Q: What does r2SCAN give for an O atom (of a hydroxyl; neighbours In at 2.21 Å (which has 6 O), In at 2.21 Å (5 O), In at 2.21 Å (6 O); H at 0.999 Å; 1.0 Å from the defect) at interstitial H (charge +1; as a hydroxyl; nearest metals Ga at 2.4 Å, In at 2.6 Å, In at 2.6 Å, Zn at 2.7 Å and In at 2.8 Å) in non-crystalline In–Ga–Zn oxide with [In]:[Ga]:[Zn] = 3:1:2 (remark: such values missed their lab check; a learned potential made the glass)?
A: The quadrupole coupling C_Q of ¹⁷O is -4.48 MHz and the field-gradient asymmetry η is 0.67.

Task: estimate the r2SCAN result for an O atom (bonded to 1 In and 3 Zn; 2.57 Å from the defect) at interstitial H (charge -1; as H on metal; nearest metals Zn at 1.9 Å, In at 2.0 Å, In at 2.2 Å, Zn at 3.2 Å and Ga at 3.3 Å) in non-crystalline In–Ga–Zn oxide with [In]:[Ga]:[Zn] = 5:1:6 (remark: such values missed their lab check; a learned potential made the glass; usually not the lowest form at this charge).
Answer: quadrupole coupling C_Q of ¹⁷O -2.82 MHz and field-gradient asymmetry η 0.33

Q: What does r2SCAN give for an O atom (bonded to 2 Ga and 1 Zn; 3.07 Å from the defect) at an O vacancy holding one H (charge -1; as H on metal; the missing O was bonded to 2 Ga and 1 Zn; nearest metals Zn at 1.9 Å, Ga at 2.0 Å, Ga at 2.7 Å, Ga at 3.2 Å and In at 3.4 Å) in non-crystalline In–Ga–Zn oxide with [In]:[Ga]:[Zn] = 1:3:2 (remark: such values missed their lab check; a learned potential made the glass; metals trap two of the electrons, and in HSE06 such forms are almost never as stable as charge +1)?
A: The quadrupole coupling C_Q of ¹⁷O is 4.80 MHz and the field-gradient asymmetry η is 0.62.

Task: estimate the HSE06 on r2SCAN geometries result for an O atom (bonded to 2 In and 1 Ga; 3.39 Å from the defect) at interstitial H (charge +1; as a hydroxyl; nearest metals Zn at 2.3 Å, In at 2.5 Å, Zn at 2.6 Å, In at 2.6 Å and In at 2.8 Å) in non-crystalline In–Ga–Zn oxide with [In]:[Ga]:[Zn] = 2:2:1 (remark: such values missed their lab check; a learned potential made the glass).
Answer: quadrupole coupling C_Q of ¹⁷O 5.40 MHz

Q: What does r2SCAN give for an O atom (bonded to 1 In, 2 Ga and 1 Zn; 2.89 Å from the defect) at an O vacancy (charge 0; the missing O was bonded to 1 Ga and 2 Zn; nearest metals Ga at 1.6 Å, Zn at 1.7 Å, Zn at 1.8 Å, In at 3.0 Å and Ga at 3.4 Å) in amorphous In-Ga-Zn oxide (In:Ga:Zn = 5:1:3) (remark: such values missed their lab check; a learned potential made the glass)?
A: The quadrupole coupling C_Q of ¹⁷O is 3.25 MHz and the field-gradient asymmetry η is 0.17.

Q: What does LAK on r2SCAN geometries give for an O atom (bonded to 2 Ga and 1 Zn; 3.37 Å from the defect) at interstitial H (charge +1; as a hydroxyl; nearest metals Ga at 2.5 Å, Ga at 2.5 Å, In at 2.6 Å, Ga at 2.9 Å and Ga at 3.3 Å) in non-crystalline In–Ga–Zn oxide with [In]:[Ga]:[Zn] = 1:2:1 (remark: such values missed their lab check; a learned potential made the glass)?
A: The quadrupole coupling C_Q of ¹⁷O is -3.72 MHz.

Task: estimate the r2SCAN result for an O atom (bonded to 1 In and 2 Ga at 1.82 to 2.22 Å) in amorphous In-Ga oxide (In:Ga = 1:5) (defect-free, quenched sample 2) (remark: such values missed their lab check; a learned potential made the glass).
Answer: quadrupole coupling C_Q of ¹⁷O 5.17 MHz and field-gradient asymmetry η 0.27

Task: estimate the LAK on r2SCAN geometries result for an O atom (bonded to 1 In, 1 Ga and 1 Zn; 2.58 Å from the defect) at an O vacancy (charge +2; the missing O was bonded to 1 Ga and 2 Zn; nearest metals Zn at 1.9 Å, Ga at 2.1 Å, Zn at 2.6 Å, Zn at 2.8 Å and Zn at 3.3 Å) in amorphous InGaZnO4 (remark: such values missed their lab check; a learned potential made the glass).
Answer: quadrupole coupling C_Q of ¹⁷O 4.01 MHz

Q: What does HSE06 on r2SCAN geometries give for an O atom (bonded to 4 In at 2.08 to 2.28 Å) in non-crystalline In-Ga oxide of metal composition In:Ga = 3:1 (pristine structure from quench run 1) (remark: such values missed their lab check; a learned potential made the glass)?
A: The quadrupole coupling C_Q of ¹⁷O is 1.59 MHz.

Task: estimate the r2SCAN result for an O atom (bonded to 3 In and 1 Zn at 2.09 to 2.30 Å) in amorphous In-Zn oxide (In:Zn = 1:2) (defect-free, quenched sample 2) (remark: such values missed their lab check; a learned potential made the glass).
Answer: quadrupole coupling C_Q of ¹⁷O -2.03 MHz and field-gradient asymmetry η 0.83

Task: estimate the r2SCAN result for an O atom (bonded to 2 In and 1 Ga; 3.29 Å from the defect) at interstitial H (charge -1; as a hydroxyl; nearest metals In at 2.6 Å, In at 2.7 Å, Ga at 2.9 Å, Ga at 3.0 Å and Ga at 3.2 Å) in amorphous In-Ga oxide (In:Ga = 1:2) (remark: such values missed their lab check; a learned potential made the glass; metals trap two of the electrons, and in HSE06 such forms are almost never as stable as charge +1; includes a lasting rearrangement of the glass).
Answer: quadrupole coupling C_Q of ¹⁷O 5.92 MHz and field-gradient asymmetry η 0.28

Q: What does r2SCAN give for an O atom (bonded to 2 In and 2 Zn; 3.99 Å from the defect) at interstitial H (charge -1; as H on metal; nearest metals In at 2.0 Å, In at 2.0 Å, Zn at 2.8 Å, In at 2.9 Å and In at 3.8 Å) in non-crystalline In-Zn oxide of metal composition In:Zn = 1:1 (remark: such values missed their lab check; a learned potential made the glass; usually not the lowest form at this charge)?
A: The quadrupole coupling C_Q of ¹⁷O is 2.58 MHz and the field-gradient asymmetry η is 0.37.

Q: What does LAK on r2SCAN geometries give for an O atom (bonded to 1 In, 1 Ga and 2 Zn; 3.58 Å from the defect) at interstitial H (charge -1; as a hydroxyl; nearest metals Zn at 2.4 Å, Zn at 2.4 Å, Ga at 3.1 Å, In at 3.4 Å and Ga at 3.4 Å) in non-crystalline In–Ga–Zn oxide with [In]:[Ga]:[Zn] = 1:1:4 (remark: such values missed their lab check; a learned potential made the glass; metals trap two of the electrons, and in HSE06 such forms are almost never as stable as charge +1)?
A: The quadrupole coupling C_Q of ¹⁷O is -2.56 MHz.

Task: estimate the LAK on r2SCAN geometries result for an O atom (bonded to 2 Ga and 1 Zn; 2.05 Å from the defect) at an O vacancy (charge +2; the missing O was bonded to 1 In, 2 Ga and 1 Zn; nearest metals Ga at 1.9 Å, Ga at 2.2 Å, Zn at 2.3 Å, In at 2.7 Å and Ga at 3.0 Å) in non-crystalline In–Ga–Zn oxide with [In]:[Ga]:[Zn] = 2:3:1 (remark: such values missed their lab check; a learned potential made the glass; the sign means little, as η is near 1).
Answer: quadrupole coupling C_Q of ¹⁷O 4.62 MHz

Q: What does LAK on r2SCAN geometries give for an O atom (of a hydroxyl; neighbours Ga at 2.10 Å (which has 5 O), Ga at 2.10 Å (3 O), Ga at 2.13 Å (5 O); H at 1.010 Å; 1.01 Å from the defect) at interstitial H (charge -1; as a hydroxyl; nearest metals Ga at 2.4 Å, Ga at 2.4 Å, Ga at 2.5 Å, Ga at 2.5 Å and Ga at 2.6 Å) in amorphous Ga-Zn oxide (Ga:Zn = 2:1) (remark: such values missed their lab check; a learned potential made the glass; metals trap two of the electrons, and in HSE06 such forms are almost never as stable as charge +1)?
A: The quadrupole coupling C_Q of ¹⁷O is -3.19 MHz and the field-gradient asymmetry η is 0.57.

Q: What does HSE06 on r2SCAN geometries give for an O atom (bonded to 4 In; 2.75 Å from the defect) at interstitial H (charge -1; as H on metal; nearest metals In at 1.8 Å, In at 1.9 Å, In at 2.8 Å, In at 2.9 Å and In at 3.5 Å) in amorphous In2O3 (remark: such values missed their lab check; a learned potential made the glass; usually not the lowest form at this charge)?
A: The quadrupole coupling C_Q of ¹⁷O is -1.33 MHz.

Q: What does LAK on r2SCAN geometries give for an O atom (bonded to 3 In and 1 Zn; 2.69 Å from the defect) at an O vacancy holding two H (charge +2; as one H on metal and a hydroxyl; the missing O was bonded to 3 In and 1 Zn; nearest metals Zn at 1.8 Å, In at 2.1 Å, In at 2.4 Å, In at 2.4 Å and Ga at 3.8 Å) in non-crystalline In–Ga–Zn oxide with [In]:[Ga]:[Zn] = 2:1:1 (remark: such values missed their lab check; a learned potential made the glass)?
A: The quadrupole coupling C_Q of ¹⁷O is 2.54 MHz.

Q: What does HSE06 on r2SCAN geometries give for an O atom (bonded to 1 Ga and 2 Zn; 2.84 Å from the defect) at interstitial H (charge -1; as H on metal; nearest metals Zn at 1.6 Å, Zn at 1.7 Å, Zn at 2.9 Å, Ga at 3.0 Å and Zn at 3.2 Å) in non-crystalline Ga-Zn oxide of metal composition Ga:Zn = 1:2 (remark: such values missed their lab check; a learned potential made the glass; usually not the lowest form at this charge)?
A: The quadrupole coupling C_Q of ¹⁷O is 4.64 MHz.

Q: What does r2SCAN give for an O atom (bonded to 2 In and 1 Ga; 3.39 Å from the defect) at an O vacancy (charge +2; the missing O was bonded to 2 Ga and 1 Zn; nearest metals Ga at 2.1 Å, Zn at 2.4 Å, Zn at 3.1 Å, Ga at 3.2 Å and Zn at 3.5 Å) in non-crystalline In–Ga–Zn oxide with [In]:[Ga]:[Zn] = 1:1:2 (remark: such values missed their lab check; a learned potential made the glass)?
A: The quadrupole coupling C_Q of ¹⁷O is 5.28 MHz and the field-gradient asymmetry η is 0.26.

Q: What does r2SCAN give for an O atom (bonded to 1 In, 1 Ga and 1 Zn; 3.58 Å from the defect) at interstitial H (charge +1; as a hydroxyl; nearest metals In at 2.7 Å, In at 2.8 Å, In at 2.9 Å, In at 3.0 Å and In at 3.1 Å) in non-crystalline In–Ga–Zn oxide with [In]:[Ga]:[Zn] = 4:1:1 (remark: such values missed their lab check; a learned potential made the glass; includes a lasting rearrangement of the glass)?
A: The quadrupole coupling C_Q of ¹⁷O is 4.24 MHz and the field-gradient asymmetry η is 0.38.

Q: What does LAK on r2SCAN geometries give for an O atom (bonded to 3 In and 1 Zn; 2.91 Å from the defect) at an O vacancy holding one H (charge +1; as H on metal; the missing O was bonded to 1 In and 2 Ga; nearest metals Ga at 2.1 Å, Ga at 2.4 Å, In at 2.7 Å, Zn at 3.2 Å and Zn at 3.2 Å) in non-crystalline In–Ga–Zn oxide with [In]:[Ga]:[Zn] = 2:1:2 (remark: such values missed their lab check; a learned potential made the glass)?
A: The quadrupole coupling C_Q of ¹⁷O is 2.19 MHz.

Q: What does HSE06 on r2SCAN geometries give for an O atom (bonded to 2 In and 1 Zn; 2.72 Å from the defect) at an O vacancy (charge +2; the missing O was bonded to 1 In and 2 Zn; nearest metals In at 2.4 Å, Zn at 2.4 Å, Zn at 2.7 Å, In at 3.6 Å and In at 3.7 Å) in non-crystalline In-Zn oxide of metal composition In:Zn = 5:1 (remark: such values missed their lab check; a learned potential made the glass)?
A: The quadrupole coupling C_Q of ¹⁷O is 5.22 MHz.

Task: estimate the HSE06 on r2SCAN geometries result for an O atom (bonded to 3 Ga; 2.99 Å from the defect) at an O vacancy holding two H (charge +2; as one H on metal and a hydroxyl; the missing O was bonded to 3 Ga; nearest metals Ga at 1.8 Å, Ga at 2.4 Å, Ga at 2.8 Å, Ga at 2.9 Å and Ga at 3.1 Å) in non-crystalline In–Ga–Zn oxide with [In]:[Ga]:[Zn] = 1:4:1 (remark: such values missed their lab check; a learned potential made the glass).
Answer: quadrupole coupling C_Q of ¹⁷O 5.79 MHz

Q: What does LAK on r2SCAN geometries give for an O atom (bonded to 3 In and 1 Zn; 2.87 Å from the defect) at interstitial H (charge -1; as a hydroxyl; nearest metals In at 2.5 Å, Zn at 2.6 Å, In at 2.7 Å, In at 2.9 Å and In at 2.9 Å) in non-crystalline In-Zn oxide of metal composition In:Zn = 2:1 (remark: such values missed their lab check; a learned potential made the glass; it may ionize in a larger cell; metals trap two of the electrons, and in HSE06 such forms are almost never as stable as charge +1; includes a lasting rearrangement of the glass; the sign means little, as η is near 1)?
A: The quadrupole coupling C_Q of ¹⁷O is 1.86 MHz.

Q: What does LAK on r2SCAN geometries give for an O atom (bonded to 3 In and 1 Zn; 3.42 Å from the defect) at an O vacancy holding one H (charge +1; as H on metal; the missing O was bonded to 2 In and 2 Zn; nearest metals Zn at 1.8 Å, In at 2.2 Å, In at 2.4 Å, Zn at 2.6 Å and Zn at 3.0 Å) in amorphous In-Zn oxide (In:Zn = 1:3) (remark: such values missed their lab check; a learned potential made the glass)?
A: The quadrupole coupling C_Q of ¹⁷O is 1.69 MHz.

Task: estimate the r2SCAN with semicore states result for an O atom (bonded to 2 In and 2 Zn at 1.89 to 2.16 Å) in non-crystalline In–Ga–Zn oxide with [In]:[Ga]:[Zn] = 4:2:3 (pristine structure from quench run 4) (remark: such values missed their lab check; a learned potential made the glass).
Answer: quadrupole coupling C_Q of ¹⁷O -2.33 MHz

Task: estimate the HSE06 on r2SCAN geometries result for an O atom (bonded to 2 In and 2 Ga at 1.80 to 2.30 Å) in non-crystalline In-Ga oxide of metal composition In:Ga = 2:1 (pristine structure from quench run 1) (remark: such values missed their lab check; a learned potential made the glass; the sign means little, as η is near 1).
Answer: quadrupole coupling C_Q of ¹⁷O 2.30 MHz